Computed values

crystal  symmetry  case  method  calculated band gap [eV]  lab value
NbRu2Al  Fm-3m  at 1.5 GPa  RPBE  0.00  -
hexagonal Ni2Si  -  at 5 GPa  PBE  0.00  Ni2Si (Pnma) at ambient pressure: band gap 0 eV (metallic, no gap)
ScPb2TaO6  Pmm2  +2% biaxial strain in the (001) plane, other dimensions held  PBEsol  2.56  -
Sn3SSe2  I4/mmm  -  r²SCAN+rVV10  0.00  -
CsGeI2Br  P4/mmm  -  r²SCAN  0.59  -
ordered Si0.5Ge0.5  P3m1  +1% uniaxial strain along [1-100], other dimensions held  HSE06@PBE  0.84  Si0.5Ge0.5 (alloy, amorphous): optical gap 1.43 eV (film, hydrogenated a-Si,Ge:H, about 50 at.% Ge, magnetron sputtered, Tauc plot)
Mn3InC  Pm-3m  on the lattice of Ti3InC  WC  0.00  -
SrPbTiSnO6  Pmm2  +3% biaxial strain in the (001) plane  LDA  2.59  -